compound, symmetry, case, functional, remark, result
In6TeS12, #148, -, PBEsol, doubtful, DOS within ~0.4 eV of E_F 0.114 states/eV per atom
Al10MoNb, #149, -, revTPSS, -, DOS within ~0.4 eV of E_F 0.423 states/eV per atom
Mo2MgO4, #227, external pressure of 12 GPa, LDA, -, DOS within ~0.4 eV of E_F 0.430 states/eV per atom
PtMn3C, #115, same cell size and shape as Mn3PtN, MS-B86bl, -, DOS within ~0.4 eV of E_F 0.449 states/eV per atom; largest single-site spin moment (m_max) 3.268 μ_B
Sn2Zn4CdMg5, #139, -, v2-sregTM, -, DOS within ~0.4 eV of E_F 0.344 states/eV per atom
GaMo2TiC2, #194, same cell size and shape as TiMo2AlC2, r²SCAN, -, DOS within ~0.4 eV of E_F 0.418 states/eV per atom
TaSiTe, #129, -, LDA, -, DOS within ~0.4 eV of E_F 0.451 states/eV per atom
Ca2PdPtGe6, Amm2, -, PBEsol, -, DOS within ~0.4 eV of E_F 0.323 states/eV per atom; highest zone-center phonon frequency of the computed cell 254.0 1/cm
CaMgTi4O8, Amm2, -, TPSS, -, DOS within ~0.4 eV of E_F 0.427 states/eV per atom
NbBaP2O8, #12, "ε = +2.25% along [100], all other strain components zero", HSE06, "doubtful: a missing or small moment may come from starting with too little spin, or none", DOS within ~0.4 eV of E_F 0.168 states/eV per atom
Ni2Co2PdPt, #44, -, r²SCAN, -, DOS within ~0.4 eV of E_F 1.031 states/eV per atom; spin polarization near the Fermi level -74.79 %; highest zone-center phonon frequency of the computed cell 406.8 1/cm; largest single-site spin moment (m_max) 2.104 μ_B
Mo2TiWTe8, #25, -, PBEsol+SOC, -, DOS within ~0.4 eV of E_F 0.490 states/eV per atom
Ti2CN, P3m1, -, N12, -, DOS within ~0.4 eV of E_F 0.311 states/eV per atom
Al9WMo2, #69, -, vdW-DF2, -, DOS within ~0.4 eV of E_F 0.439 states/eV per atom
V3Zn6Al2Ga, C2/m, at 6 GPa, BEEF-vdW, -, DOS within ~0.4 eV of E_F 0.395 states/eV per atom
In3Zn3Pt2PdZr3, #44, -, PBEsol, -, DOS within ~0.4 eV of E_F 0.369 states/eV per atom; highest zone-center phonon frequency of the computed cell 205.8 1/cm; ΔE_mix vs. F-43m ZrPtZnIn and F-43m ZrPdZnIn -1.208 meV per atom
BiInY6O2, #225, -, BEEF-vdW, -, DOS within ~0.4 eV of E_F 0.891 states/eV per atom
AlInZr2, #123, -, HSE06, -, DOS within ~0.4 eV of E_F 0.492 states/eV per atom
Pt9Mn2Hf, #164, -, PBEsol, -, DOS within ~0.4 eV of E_F 0.703 states/eV per atom; spin polarization near the Fermi level 29.87 %; isotropic shear modulus μ (Hill approximation) 101.7 GPa; Young's modulus (Voigt–Reuss–Hill average) 268.6 GPa; second-order elastic constant C11 404.2 GPa; second-order elastic constant C12 182.0 GPa
Tl4HgCd3Cl4, #121, -, r²SCAN, -, DOS within ~0.4 eV of E_F 0.097 states/eV per atom; highest zone-center phonon frequency of the computed cell 111.5 1/cm; ΔE_mix vs. P4/nmm HgTlCl and P4/nmm CdTlCl -2.812 meV per atom
Mo3TiS5Te3, #156, -, SCAN, -, DOS within ~0.4 eV of E_F 0.261 states/eV per atom
InAlZr8, #83, -, r2SCAN-L, -, DOS within ~0.4 eV of E_F 1.090 states/eV per atom; ΔE_mix vs. I4/m Zr4Al and I4/m Zr4In -7.559 meV per atom
Zn3CrZr2, #166, -, r²SCAN, -, DOS within ~0.4 eV of E_F 0.800 states/eV per atom; largest single-site spin moment (m_max) 2.978 μ_B
Al6AgCuNi4, #12, -, SOGGA, -, DOS within ~0.4 eV of E_F 0.291 states/eV per atom
SnC, #8, -, PBEsol, -, DOS within ~0.4 eV of E_F 0.274 states/eV per atom; highest zone-center phonon frequency of the computed cell 1117 1/cm
ZrHfB4, #47, (1+1) SL, HSE12s+SOC, -, DOS within ~0.4 eV of E_F 0.085 states/eV per atom
PtMo3Nb3Ta, #47, -, LDA, -, DOS within ~0.4 eV of E_F 0.746 states/eV per atom
ScLuY6O2, #225, -, LAK, -, DOS within ~0.4 eV of E_F 1.219 states/eV per atom
Mg3Hg3Zn2O8, P4mm, on the lattice of Mg3Cd3Zn2O8, mTASK, -, DOS within ~0.4 eV of E_F 0.053 states/eV per atom
Ag4AuPd3Sc4, #44, -, r²SCAN, -, DOS within ~0.4 eV of E_F 0.483 states/eV per atom; highest zone-center phonon frequency of the computed cell 240.6 1/cm; ΔE_mix vs. I4mm ScAuAg and I4mm ScPdAg -1.371 meV per atom
WPtSn2S3Se5, #6, -, rVV10, -, DOS within ~0.4 eV of E_F 0.332 states/eV per atom; isotropic shear modulus μ (Hill approximation) 16.99 GPa; Young's modulus (Voigt–Reuss–Hill average) 43.36 GPa; highest zone-center phonon frequency of the computed cell 445.0 1/cm; polycrystalline Poisson's ratio ν (Hill average) 0.276
GaIn2Ag3Pd3Pt3, #35, -, LDA, -, DOS within ~0.4 eV of E_F 0.292 states/eV per atom